| formula | space group | system | theory | remark | result | expt. |
|---|---|---|---|---|---|---|
| ordered CoSe$_{0.5}$S$_{0.5}$ | P-6m2 | - | PBE | - | lowest zone-center optical phonon frequency (negative if imaginary) 82.21 1/cm | - |
| Cd₈SSeTe₆ | Pmm2 | (100)-plane biaxial strain: +1% | PBE | - | longest Se bond length in the first coordination shell 2.720 Å; ε$_{zz}$ (z normal to the (100) plane) -0.843 % | - |
| CuPt-ordered Ga2PAs | R3m | -0.75% biaxial strain in the (11-20) plane | PBEsol | - | volume 21.1 A^3/atom | - |
| Sn2Si3 | Cm | +2% biaxial strain in the (001) plane | PBE | - | near-Fermi-level density of states (DOS, window half-width ≈ 0.2 eV) 0.043 states/eV per atom; E$_{strain}$ 7.404 meV atom⁻¹; mean in-plane stress σ$_∥$ (positive = tensile) 2.191 GPa | - |
| γ-pentaniobium trisilicide | - | - | WC | doubtful: it includes the strain energy of another functional's geometry | formation energy per atom -0.62 eV per atom | Nb5Si3 (I4/mcm): formation enthalpy -486 kJ/mol (298 K) |
| Ga$_4$Te$_2$SeS | Cm | - | PET-OMAD-S+D3(BJ) (machine-learned potential) | - | volume 24.8 A^3/atom | - |
| CrBaS$_2$ | P4/nmm | - | PBE | doubtful | near-Fermi-level density of states (DOS, window half-width ≈ 0.2 eV) 0.140 states/eV per atom; spin polarisation near the Fermi level 61.50 % | - |
| HgZnS2 | P3m1 | - | GW (G₀W₀@PBE) | - | theoretical band gap 1.09 eV | - |